Calculated properties

r2SCAN molecular dynamics run on clean (110) surface of molybdenum, one impact of a neutral 75 eV Ar atom, perpendicular incidence, nominal impact point 0.1 Å from the midpoint of the top layer's widest interatomic gap, incidence axis 1.56 and 1.72 Å from Mo atoms in that layer, Ts = 0 K, depth zero at the host's topmost atom and increasing into the bulk (remark: one trajectory, not a mean) finished: projectile–nearest-atom separation at 305.7 fs = 4.54 Å
harmonic transition-state theory on rev-vdW-DF2 run on step NH3* → NH2* + H* on DMPD-precovered Ru(10-15) (1.2 DMPD/nm²), 1.69 nm² cell, dmpd: 2,4-dimethylpentadienyl (remark: this method missed its lab check on clean surfaces' barriers; any barrier to entering the layer is left out) finished: log10 of the reactive sticking coefficient at 300 °C, neglecting site blocking by the layer = -0.1
TASK on r2SCAN+rVV10 geometries run on MoS2 (2H polytype, P63/mmc) containing 5.8×10²⁰ N atoms per cm³ on 1.56% of its S lattice sites, neutral dopants periodically arranged in the layered bulk, cell fixed to the undoped r2SCAN+rVV10 one, spin-orbit interaction omitted (remark: not checked against measurements) finished: free holes per dopant = 1
r2SCAN+rVV10 run on a shorted capacitor of polar (Pca21) Hf0.5Zr0.5O2 (111) between Pt(111) electrodes, 6 cation planes thick, ordered alloy, fcc Pt strained to fit the film, abrupt single-domain model, polarization counted from cubic fluorite, with Ta in place of all the outermost cations and 1/2 O added for each outermost cation at its top interface, polarized away from the top interface, at the interface that the polarization points away from (remark: not checked against measurements; an electrode reconstructed; the film reconstructed here) finished: N_contacts/A for O(film)–Pt(electrode) = 4.4 per nm², shortest contact distance between film O and electrode Pt atoms = 1.97 Å, avg. contact length, film O to electrode Pt = 2.02 Å, N_contacts/A for Ta(film)–Pt(electrode) = 2.2 per nm², shortest contact distance between film Ta and electrode Pt atoms = 3.67 Å, avg. contact length, film Ta to electrode Pt = 3.67 Å
binary-encounter-Bethe (BEB) theory on G0W0 levels//ωB97X-D3(BJ) run on gaseous Sn(SH)4, name: tetrakis(sulfanyl)tin (remark: not checked against measurements) finished: electron energy at the ionization cross section maximum = 59 eV
optB88-vdW//rev-vdW-DF2 run on SiH2(CH3)2 adsorbed on W(110) (remark: the same calculation in rev-vdW-DF2 missed its lab check) finished: adsorption energy E_ads (negative = bound) = -2.14 eV, formation energy w.r.t. CH4(g) + SiH4(g) + H2(g) = -1.68 eV
r2SCAN+rVV10 run on α-cristobalite SiO2(101) with a single-silanol surface concentration of 4.9 × 10¹⁴ cm⁻², reaction O-Si(SiCl3)Cl2* + N2H4 → O-Si(SiCl3)Cl(NHNH2)* + HCl (co-reactant's ligand exchange; following O-H* + Si2Cl6 → O-Si(SiCl3)Cl2* + HCl; the grafted Si is bonded to one O of the surface; SiCl3 = trichlorosilyl), slab area 1.63 nm² per cell finished: length of the newly formed Si–N bond in the product = 1.71 Å
r2SCAN ΔSCF run on Ta2O5 (amorphous) contacted on both sides by TiN(001), N atom (bonded to 1 Ta at 2.11 Å and 5 Ti at 2.12 to 2.18 Å; in the electrode's outer plane) in a stack (remark: atoms' shifts narrowly missed their lab check; one small model of the interface) finished: N 1s XPS peak position in binding energy (EF = 0, calibrated to one measured peak) = 397.55 eV, ΔEB(N 1s) relative to the mean line inside the electrode = 0.39 eV
r2SCAN+rVV10 run on shorted metal-ferroelectric-metal structure of Pca2_1 Hf0.5Zr0.5O2(111) with Ru(0001) as top and bottom electrodes, 6 cation planes thick, ordered alloy, hcp Ru strained to fit the film, abrupt single-domain model, polarization counted from cubic fluorite, with Zn in place of all the outermost cations and 1 O removed for each outermost cation at its top interface, polarized away from the top interface, at the interface that the polarization points toward (remark: not checked against measurements) finished: N_contacts/A for Hf(film)–Ru(electrode) = 13.3 per nm², shortest contact distance between film Hf and electrode Ru atoms = 3.01 Å, avg. contact length, film Hf to electrode Ru = 3.33 Å
DFT (r2SCAN) run on a-InGaO (In:Ga = 1:1), O atom (bonded to 3 In and 1 Ga; 3.00 Å from the defect) at interstitial H (charge -1; as a hydroxyl; nearest metals In at 2.4 Å, Ga at 2.6 Å, In at 2.8 Å, Ga at 3.1 Å and Ga at 3.3 Å) (remark: such values missed their lab check; a learned potential made the glass; metals trap two of the electrons, and in HSE06 such forms are almost never as stable as charge +1) finished: C_Q(¹⁷O) = -2.28 MHz, η (EFG) = 0.48
HISS run on beta-Ga2O3, O interstitial (O(i)), spin magnetic moments of 1 and 0 μB in charge states +1 and 0, respectively (remark: the host also self-traps holes; such barriers missed their lab check, and real ones can be far lower) finished: Marcus barrier for valence-band hole capture by the 0 charge state = 0.01 eV
rev-vdW-DF2//r2SCAN+rVV10 run on ZnF2(110), ligand transfer F* + BBr3 → Br* + BFBr2, which hands Br to a top Zn atom (originally bonded to 5 F), 1.65 nm² cell (remark: not checked against measurements) finished: E_ads of the reactant prior to reaction (more negative = stronger binding) = -1.29 eV, reaction energy to the adsorbed products, referenced to the separated reactants, excluding desorption = -1.08 eV, energy of reaction from isolated reactants to desorbed products, with the surface in its most stable structure found = -1.08 eV
PBEsol on HSE06 geometries run on orthorhombic Hf0.5Zr0.5O2(100) on amorphous Al2O3, O vacancy (charge +2; at the interface; nearest its centre are O at 1.2 Å, O at 2.2 Å and Hf at 2.2 Å) in a stack (remark: atoms' shifts narrowly missed their lab check; one small model of the interface; the alloy is an ordered stand-in) finished: O 1s ΔBE due to the defect (initial state, single atom, r = 1.2 Å from the defect centre) = 0.50 eV, O 1s ΔBE due to the defect (initial state, single atom, r = 2.2 Å from the defect centre) = 0.73 eV, Hf 4f ΔBE due to the defect (initial state, single atom, r = 2.2 Å from the defect centre) = 0.76 eV, Al 2p ΔBE due to the defect (initial state, single atom, r = 2.3 Å from the defect centre) = 0.57 eV, Zr 3d ΔBE due to the defect (initial state, single atom, r = 2.4 Å from the defect centre) = 0.05 eV, Al 2p ΔBE due to the defect (initial state, single atom, r = 2.4 Å from the defect centre) = 0.55 eV
rev-vdW-DF2 run on Ti(N(CH3)2)2Cl2 adsorbed on Al-terminated Al3Ti(110) precovered with 5.0 C2H5 per nm², cell cross-section 1.4 nm^2 finished: maximum Ti-N bond length within the adsorbate = 1.88 Å, maximum C-N bond length within the adsorbate = 1.46 Å, r(Ti–Cl) within the adsorbate = 2.25 Å
DD-PBE0 on HSE06 geometries run on monoclinic HfO2, Lu–Cu defect pair (Lu(Hf)–Cu(i)), charge +1, spin 1/2, about C1 symmetry, nucleus: Hf with 7 O at 2.05 to 2.24 Å and 1 Cu at 2.55 Å, 2.55 Å from the atom with the most spin finished: Voronoi spin population of the atom = -0.006 electrons
rev-vdW-DF2 run on a-InGaZnO4 surface at a coverage of 6.9 OH/nm², band of the O-H stretch of hydrogen-bonded OH bonded to Ga and In (the lower in wavenumber of 2 such; one mode per cell) at the reacting site before the step O-H* + O-WF5* → (O)2WF4* + HF (earlier: WF6 binds at O-H and loses F as HF), supercell cross-section 1.2 nm² (remark: such values missed their lab check in r2SCAN+rVV10; one small patch, and a learned potential made the glass) finished: harmonic frequency = 3100 1/cm
RPBE-D3(0) on r2SCAN+rVV10 geometries run on one Cl atom on free-standing monolayer h-BN with a four-atom hole (one N and its three neighbours) whose 6 rim atoms each carry one H (remark: barely checked against measurements) finished: energy released on binding the free atom at its most stable site = 0.94 eV, formation energy at the deepest site with ½ Cl2 as reference = 0.36 eV, change in adsorption energy from the pristine sheet to the deepest site, negative if more strongly bound = -0.32 eV
PBEsol + defect scattering theory run on Ni2Al3 (space group P-3m1), N–vacancy defect pair (N(i)–V(Al)), Al(2d) vacancy (remark: not checked against measurements; only metastable, as the same atoms are lower as a pair) finished: Tr(Δρ0)/(3c) (c → 0) = 35.5 μΩ cm per at.%
ωB97M-V//r2SCAN+rVV10 run on HfF4(100) with one added HfF4 unit, ligand transfer F* + BCl3 → Cl* + BFCl2, which hands Cl to the added Hf atom (originally bonded to 6 F), 1.52 nm^2 surface supercell (remark: r2SCAN+rVV10 missed its lab check on barriers; a higher saddle may lie on the way; a more strongly bound state lies off this path) finished: highest overall barrier between any state and a later state, with the desorption step counted = 0.58 eV
ωB97X-D3(BJ) run on gas-phase reaction between OsO4 and SiH2Cl2 yielding the addition product OsO3(SiH2ClO)Cl finished: charge on the osmium centre in the product by Hirshfeld partitioning = 0.92 e, charge on the silicon centre in the product by Hirshfeld partitioning = 0.37 e
DFT-PBEsol run on β-Si3N4(0001) with 6.0 NH2/nm² and 6.0 NH/nm², band of the N-H stretch of weakly hydrogen-bonded NH bonded to two Si (3 modes per cell) at the reacting site before the step N-H* + HfCl4 → N-HfCl3* + HCl, supercell cross-section 1.5 nm² (remark: not checked against measurements) finished: infrared intensity per cell for polarization perpendicular to the surface = 56 km/mol
RPBE//r2SCAN+rVV10 run on initially bare (001)-oriented monoclinic WO3 with 3.7 × 10¹⁴ S atoms/cm² incorporated in place of O, 1.08 nm^2 surface supercell finished: shift of the vacuum level from the unmodified surface, relative to the potential deep in the slab = -0.67 eV
LAK on r2SCAN geometries run on amorphous In-Ga oxide (In:Ga = 1:2), In atom (bonded to 5 O; 3.53 Å from the defect) at interstitial H (charge -1; as H on metal; nearest metals Ga at 1.5 Å, Ga at 2.8 Å, Ga at 3.0 Å, Ga at 3.3 Å and In at 3.4 Å) (remark: such values missed their lab check, which had only other elements; a learned potential made the glass; usually not the lowest form at this charge) finished: ¹¹⁵In quadrupole coupling C_Q (eQV_zz/h) = -218 MHz
rev-vdW-DF2 run on transition state for diffusion of H into the Al-terminated θ-CuAl2(001) surface, H coverage 1.4 atoms/nm², between the most stable subsurface sites at depths of up to 2.15 Å and 2.15–5 Å finished: largest shift in a host atom's position = 0.26 Å, E_strain(host) = 0.37 eV